{"formula": "CF3C(CF2)CH2⁺ + F + 2e⁻ channel in electron ionization of gas-phase (CF3)2C=CH2", "case": "parent molecule: hexafluoroisobutene", "xc": "PBE0-D3(BJ)//ωB97X-D3(BJ)", "thermodynamic threshold (T = 0 K) [eV]": 12.83}
{"formula": "e + TaO → Ta+ + O- + e (ion-pair production, gas phase)", "xc": "ωB97M-V//ωB97X-D3(BJ)", "remark": "not checked against measurements; an atom's spin-orbit lowering may be too small", "thermodynamic threshold (T = 0 K) [eV]": 13.92}
{"formula": "gas-phase EI fragmentation AsO2F + e⁻ → [AsO2]⁺ + F + 2e⁻", "xc": "B2GP-PLYP-D3(BJ)//ωB97X-D3(BJ)", "remark": "not checked against measurements", "thermodynamic threshold (T = 0 K) [eV]": 14.53}
{"formula": "formation of the loosely bound complex BF(OH2)⁻ and a free F atom by DEA to BF2(OH2) in the gas phase", "xc": "PBE0-D3(BJ)//ωB97X-D3(BJ)", "remark": "not checked against measurements", "thermodynamic threshold (T = 0 K) [eV]": 2.72}
{"formula": "I⁺ fragment ion production via e⁻ + WI2 → WI + I⁺ + 2e⁻ in the gas phase", "xc": "B2GP-PLYP-D3(BJ)//ωB97X-D3(BJ)", "remark": "not checked against measurements; includes a large, rough spin-orbit shift", "thermodynamic threshold (T = 0 K) [eV]": 13.61}
{"formula": "the gas-phase dissociative ionization e⁻ + EtCOMe → CH3CO + C2H5⁺ + 2 e⁻", "case": "parent molecule: 2-butanone", "xc": "B2GP-PLYP-D3(BJ)//ωB97X-D3(BJ)", "remark": "this method's mean absolute error is over its lab check's limit", "thermodynamic threshold (T = 0 K) [eV]": 11.50}
{"formula": "the gas-phase dissociative ionization e⁻ + GeCl2I2 → GeClI2 + Cl⁺ + 2 e⁻", "xc": "PBE0-D3(BJ)//ωB97X-D3(BJ)", "remark": "not checked against measurements", "thermodynamic threshold (T = 0 K) [eV]": 16.48}
{"formula": "gas-phase dissociative ionization e⁻ + CF3CF=CH2 → CF3CFCH⁺ (rearranged) + H + 2 e⁻", "case": "parent molecule: 2,3,3,3-tetrafluoropropene", "xc": "B2GP-PLYP-D3(BJ)//ωB97X-D3(BJ)", "remark": "this method's mean absolute error is over its lab check's limit", "thermodynamic threshold (T = 0 K) [eV]": 12.65}
{"formula": "gas-phase ion-pair formation e⁻ + SeCl(OMe) → Se(OMe)⁺ + Cl⁻ + e⁻", "xc": "CCSD(T)//ωB97X-D3(BJ)", "remark": "not checked against measurements", "thermodynamic threshold (T = 0 K) [eV]": 7.84}
{"formula": "the gas-phase dissociative electron attachment e⁻ + PtOF → PtF⁻ + O", "xc": "B2GP-PLYP-D3(BJ)//ωB97X-D3(BJ)", "remark": "not checked against measurements; a ground state's spin is unsure", "thermodynamic threshold (T = 0 K) [eV]": 1.95}
{"formula": "gas-phase ion-pair formation e⁻ + Ag(PMe3) → Ag⁻ + PMe3⁺ + e⁻", "xc": "PBE0-D3(BJ)//ωB97X-D3(BJ)", "remark": "not checked against measurements", "thermodynamic threshold (T = 0 K) [eV]": 6.99}
{"formula": "gas-phase dissociative ionization e⁻ + SiF(OMe)3 → SiF(OMe)2 + OCH3⁺ (rearranged) + 2 e⁻", "xc": "B2GP-PLYP-D3(BJ)//ωB97X-D3(BJ)", "remark": "not checked against measurements", "thermodynamic threshold (T = 0 K) [eV]": 12.49}
{"formula": "gas-phase DEA channel AlCl2(OH2) + e⁻ → AlCl2⁻ + H2O", "xc": "PBE0-D3(BJ)//ωB97X-D3(BJ)", "remark": "not checked against measurements", "thermodynamic threshold (T = 0 K) [eV]": -1.41}
{"formula": "the gas-phase dissociative ionization e⁻ + PdO(OH) → Pd(OH) + O⁺ + 2 e⁻", "xc": "ωB97M-V//ωB97X-D3(BJ)", "remark": "not checked against measurements", "thermodynamic threshold (T = 0 K) [eV]": 16.28}
{"formula": "electron-impact ion-pair formation from gas-phase SnH(OH)3 giving Sn(OH)3⁺ and H⁻", "xc": "PBE0-D3(BJ)//ωB97X-D3(BJ)", "remark": "not checked against measurements", "thermodynamic threshold (T = 0 K) [eV]": 10.38}
{"formula": "gas-phase EI fragmentation CoOCl2 + e⁻ → [CoOCl]⁺ + Cl + 2e⁻", "xc": "PBE0-D3(BJ)//ωB97X-D3(BJ)", "remark": "not checked against measurements; a ground state's spin is unsure", "thermodynamic threshold (T = 0 K) [eV]": 12.78}
{"formula": "reaction Si(NH2)3(g) + e⁻ → Si(NH2)2⁺(g) + NH2⁻(g) + e⁻", "xc": "r2SCAN-D4//ωB97X-D3(BJ)", "remark": "not checked against measurements", "thermodynamic threshold (T = 0 K) [eV]": 9.94}
{"formula": "gas-phase dissociative electron attachment e⁻ + Hdmap → (CH3)2NCH2C(CH3)OH⁻ + H", "case": "parent molecule: 1-dimethylamino-2-propanol", "xc": "PBE0-D3(BJ)//ωB97X-D3(BJ)", "remark": "not checked against measurements", "thermodynamic threshold (T = 0 K) [eV]": 3.93}
{"formula": "gas-phase ion-pair formation e⁻ + IrCp(PF3) → Ir(PF3)⁺ + Cp⁻ + e⁻", "xc": "PBE0-D3(BJ)//ωB97X-D3(BJ)", "remark": "not checked against measurements; a ground state's spin is unsure", "thermodynamic threshold (T = 0 K) [eV]": 9.78}
{"formula": "Cl⁺ fragment ion production via e⁻ + AgCl(C2H4) → Ag(C2H4) + Cl⁺ + 2e⁻ in the gas phase", "xc": "r2SCAN-D4//ωB97X-D3(BJ)", "remark": "not checked against measurements", "thermodynamic threshold (T = 0 K) [eV]": 17.37}
{"formula": "gas-phase dissociative electron attachment e⁻ + Ti(CF3)(OMe)3 → Ti(CF3)(OMe)2⁻ (rearranged) + OCH3", "xc": "PBE0-D3(BJ)//ωB97X-D3(BJ)", "remark": "not checked against measurements", "thermodynamic threshold (T = 0 K) [eV]": 1.52}
{"formula": "O⁺ fragment ion production via e⁻ + WOCl → WCl + O⁺ + 2e⁻ in the gas phase", "xc": "r2SCAN-D4//ωB97X-D3(BJ)", "remark": "not checked against measurements", "thermodynamic threshold (T = 0 K) [eV]": 21.35}
{"formula": "gas-phase ion-pair formation e⁻ + InMe2(NEtMe) → InMe(NEtMe)⁺ + CH3⁻ + e⁻", "xc": "PBE0-D3(BJ)//ωB97X-D3(BJ)", "remark": "not checked against measurements", "thermodynamic threshold (T = 0 K) [eV]": 8.56}
{"formula": "the gas-phase dissociative ionization e⁻ + InF2Br → InF2⁺ + Br + 2 e⁻", "xc": "CCSD(T)//ωB97X-D3(BJ)", "remark": "not checked against measurements", "thermodynamic threshold (T = 0 K) [eV]": 12.15}
{"formula": "electron-impact ion-pair formation from gas-phase NbF3Cl2 giving NbF2Cl2⁺ and F⁻", "xc": "PBE0-D3(BJ)//ωB97X-D3(BJ)", "remark": "not checked against measurements", "thermodynamic threshold (T = 0 K) [eV]": 9.55}
{"formula": "gas-phase DEA reaction ZrHCl + e⁻ → ZrH⁻ + Cl", "xc": "B2GP-PLYP-D3(BJ)//ωB97X-D3(BJ)", "remark": "not checked against measurements; spin-contaminated", "thermodynamic threshold (T = 0 K) [eV]": 4.62}
{"formula": "gas-phase dissociative electron attachment e⁻ + SiH(OEt)2 → SiH(OEt) + OEt⁻", "xc": "PBE0-D3(BJ)//ωB97X-D3(BJ)", "remark": "not checked against measurements", "thermodynamic threshold (T = 0 K) [eV]": 1.81}
{"formula": "gas-phase ion-pair formation e⁻ + GeEtCl2 → GeEtCl⁺ + Cl⁻ + e⁻", "xc": "B2GP-PLYP-D3(BJ)//ωB97X-D3(BJ)", "remark": "not checked against measurements", "thermodynamic threshold (T = 0 K) [eV]": 7.60}
{"formula": "appearance of Mn⁺ from gas-phase MnS under electron impact (co-products: S + 2 e⁻)", "xc": "r2SCAN-D4//ωB97X-D3(BJ)", "remark": "not checked against measurements", "thermodynamic threshold (T = 0 K) [eV]": 10.73}
{"formula": "gas-phase ion-pair formation e⁻ + GeMe3(vinyl) → GeMe2(vinyl)⁺ + CH3⁻ + e⁻", "xc": "CCSD(T)//ωB97X-D3(BJ)", "remark": "not checked against measurements", "thermodynamic threshold (T = 0 K) [eV]": 9.63}
{"formula": "gas-phase dissociative electron attachment e⁻ + Ru(CO)3(thf) → Ru(CO)2(thf)⁻ + CO", "case": "thf: tetrahydrofuran", "xc": "r2SCAN-D4//ωB97X-D3(BJ)", "remark": "not checked against measurements", "thermodynamic threshold (T = 0 K) [eV]": 1.09}
{"formula": "gas-phase dissociative ionization e⁻ + SiH2(NHtBu) → SiH2⁺ + NHtBu + 2 e⁻", "xc": "CCSD(T)//ωB97X-D3(BJ)", "remark": "not checked against measurements", "thermodynamic threshold (T = 0 K) [eV]": 12.31}